Within HSE06 on r2SCAN geometries, a Ga atom (neighbours O at 1.83, 1.85 and 1.94 Å; nearest metal Ga at 3.06 Å; 1.91 Å from the defect) with the most spin in its sphere at an O vacancy (charge +1; the missing O was bonded to 3 Ga; nearest metals Ga at 1.9 Å, Ga at 2.2 Å, Ga at 2.6 Å, Ga at 2.7 Å and Ga at 2.9 Å) in amorphous Ga2O3 (remark: not checked against measurements; a learned potential made the glass; this method's Ga and In couplings were 30 to 70% too small in two measured radicals; the isotropic part lacks core polarization; this form is never the stable one in HSE06) is found to have an isotropic ⁶⁹Ga hyperfine coupling of 2999 MHz, a principal ⁶⁹Ga hyperfine value (smallest in size) of 2926 MHz, a principal ⁶⁹Ga hyperfine value (middle in size) of 2928 MHz and a principal ⁶⁹Ga hyperfine value (largest in size) of 3142 MHz.
A Ga atom (neighbours O at 1.82, 1.85, 1.89 and 1.95 Å; nearest metal Ga at 3.03 Å; 2.82 Å from the defect) at interstitial H (charge 0; as H on metal; nearest metals Zn at 1.7 Å, Ga at 2.2 Å, Zn at 2.8 Å, Ga at 2.8 Å and Ga at 3.0 Å) in amorphous InGaZnO4 was studied in LAK on r2SCAN geometries (remark: a learned potential made the glass; the isotropic part lacks core polarization; this form is never the stable one in HSE06), where its isotropic ⁶⁹Ga hyperfine coupling equals -63.3 MHz, its principal ⁶⁹Ga hyperfine value (smallest in size) equals -60.4 MHz, its principal ⁶⁹Ga hyperfine value (middle in size) equals -64.2 MHz and its principal ⁶⁹Ga hyperfine value (largest in size) equals -65.2 MHz.